Computed values

| formula | space group | functional | remark | result |
|---|---|---|---|---|
| Ag2 Al3 Hf1 Ni1 Zr2 | Amm2, #38 | r²SCAN | - | ΔH<sub>f</sub> -0.40 eV atom⁻¹ |
| Co1 Ge2 Mg2 Ru1 | Ibam, #72 | r²SCAN | - | size of the Co NMR quadrupolar coupling C<sub>Q</sub> 24.6 MHz; highest Co NQR frequency 5.27 MHz; electric field gradient (EFG) V<sub>zz</sub> at ruthenium nuclei 7.52 ×10²¹ V/m²; Ru-site field-gradient asymmetry parameter 0.78; size of the Ru NMR quadrupolar coupling C<sub>Q</sub> 83.7 MHz; highest Ru NQR frequency 23.0 MHz |
| P6 Sc1 Y5 | C2/m, #12 | r²SCAN | - | ρλ product along the least favorable axis 91.4 ×10⁻¹⁶ Ω m² |
| Ga1 Ir1 La1 Y1 | Amm2, #38 | r²SCAN | - | ω<sub>p</sub> 3.62 eV; Fermi-surface rms average of v<sub>F</sub> 4.06 ×10⁵ m/s; ρλ 16.9 ×10⁻¹⁶ Ω m²; smallest principal plasma frequency 2.47 eV; ω<sub>p</sub>,max 4.52 eV; ρλ along the most favorable axis 11.5 ×10⁻¹⁶ Ω m² |
| Br8 Mn3 Tl1 | R-3m, #166 | r2SCAN+U+rVV10 | - | Tl 6s PDOS per atom integrated over occupied states 1.6; Tl 6s-band center vs. E<sub>F</sub> (occupied states) -5.09 eV; Tl 6p PDOS per atom integrated over occupied states 1.3; Mn 3d PDOS per atom integrated over occupied states 5.2; Mn 3d-band center vs. E<sub>F</sub> (occupied states) -4.36 eV; Br 4p PDOS per atom integrated over occupied states 5.5 |
| Hf3 Pt4 | R-3, #148 | r²SCAN | - | second-order elastic constant C<sub>15</sub> 9.9 GPa |
| HoMn2Ge2 | I4/mmm | r²SCAN | 4f moments left out | volume dependence of the magnetic moment, ∂ln m/∂ln V 0.72; bulk modulus 86.6 GPa |
| Ge2 Ta1 Zr2 | P4/mbm, #127 | r²SCAN | - | ΔH<sub>f</sub> -0.79 eV atom⁻¹ |
| Ni1 O6 Ti1 Y2 | P2<sub>1</sub>/c, #14 | r2SCAN+U | - | energy above the ground-state hull 0.0 meV/atom; volumetric mass density 5.62 g/cm³ |
| C2 P1 S1 Zr4 | P-6m2, #187 | r²SCAN | metallic, and in good metals electrons carry most of the heat | bulk/shear modulus ratio 1.41; longitudinal wave velocity 7.55 km s⁻¹; transverse speed of sound 4.56 km s⁻¹; average acoustic velocity 5.04 km s⁻¹; Debye temperature 599 K; minimum lattice contribution to the thermal conductivity 1.5 W/(m K) |
| KNa2LiFe2Ti2Si8O24 | Cc | r2SCAN+U shifted to the HSE06 gap | - | refractive index n at 3° from [100] (λ = 589 nm) 1.73; refractive index (589 nm, nearly ⊥ ab plane) 1.79; n (E ∥ b, λ = 589 nm) 1.80 |
| C<sub>20</sub>H<sub>20</sub>S<sub>4</sub>Sn | I-4, #82 | r2SCAN+rVV10 | - | electric field gradient (EFG) V<sub>zz</sub> at tin nuclei -3.26 ×10²¹ V/m²; Sn-site field-gradient asymmetry parameter 0.00; electric field gradient (EFG) V<sub>zz</sub> at sulfur nuclei 16.0 ×10²¹ V/m²; S-site field-gradient asymmetry parameter 0.34; size of the S NMR quadrupolar coupling C<sub>Q</sub> 26.8 MHz; highest S NQR frequency 13.7 MHz |
| LaTi4Se8 | R-3m | r²SCAN | - | calculated energy gap 0.00 eV |
| Ba3 In2 Si2 | Immm, #71 | r²SCAN | - | imaginary part of the interband dielectric function at 3 eV 12; imaginary part of the interband dielectric function at 5 eV 5.5 |
| Li3Tb2DyS6 | C2/m | r²SCAN | 4f levels left out | calculated min. direct gap 2.78 eV |
| calcite-type CoCO<sub>3</sub> | - | r2SCAN+U shifted to the HSE06 gap | - | photon energy at which the direct absorption coefficient reaches 1 μm⁻¹ 4.85 eV; calculated onset–gap separation (E<sub>onset</sub> − E<sub>gap</sub>) 0.44 eV; photon energy at which the direct absorption coefficient reaches 10 μm⁻¹ 5.64 eV; coefficient of direct absorption for 589 nm light 0.00 per μm; ideal solar cell efficiency for a 0.5 μm thick absorber with direct absorption only 0.0 % |